{"compound": "Rh(C2H4)2(acac)/purge/NH3/purge cycle for thermal ALD of Rh on Rh(211)", "system": "doses: 10 Pa for 2 s then 100 Pa for 10 s, with 5 s purges, acac: acetylacetonate", "method": "a mean-field microkinetic model on rev-vdW-DF2 (worse than guessing on published processes)", "remark": "this model missed its lab check; every site acts as a step edge in the model; the model has no sink for the precursor's carbon, so any that stays limits growth; saturation is unsure, as dense layers rebuild the surface; rests on which adsorbates are assumed to crowd each other; the precursor may go on decomposing, so the real window may end far lower; the film may be impure", "lowest temperature of the ALD window (scanned from 50 to 400 °C) [°C]": 350}
{"compound": "thermal atomic layer deposition of Ir by sequential exposure of Ir(111) to (η⁵-C₅H₅)Ir(C₂H₄)₂ and NH3", "system": "doses: 10 Pa for 2 s then 100 Pa for 10 s, with 5 s purges", "method": "a mean-field microkinetic model on rev-vdW-DF2 (worse than guessing on published processes)", "remark": "this model missed its lab check; the model has no sink for the precursor's carbon, so any that stays limits growth; rests on which adsorbates are assumed to crowd each other; the precursor may go on decomposing, so the real window may end far lower; the film may be impure", "lowest temperature of the ALD window (scanned from 50 to 400 °C) [°C]": 400}
{"compound": "thermal Ru ALD on Ru(0001) using sequential pulses of CpRu(CO)2Et, O3 and H2", "system": "doses: 10 Pa for 2 s then 100 Pa for 10 s then 100 Pa for 10 s, with 5 s purges", "method": "a mean-field microkinetic model on RPBE//rev-vdW-DF2 (worse than guessing on published processes)", "remark": "this model missed its lab check; the model has no sink for the precursor's carbon, so any that stays limits growth", "lowest temperature of the ALD window (scanned from 50 to 400 °C) [°C]": 200}
{"compound": "thermal atomic layer deposition of Mo on Mo(110) from MoF6 and Si2H6, with MoF6 dosed first", "system": "doses: 10 Pa for 2 s then 100 Pa for 10 s, with 5 s purges", "method": "a mean-field microkinetic model on RPBE//rev-vdW-DF2 (worse than guessing on published processes)", "remark": "this model missed its lab check; some by-products' volatility is assumed", "lowest temperature of the ALD window (scanned from 50 to 400 °C) [°C]": 50, "highest temperature of the ALD window (scanned from 50 to 400 °C) [°C]": 400}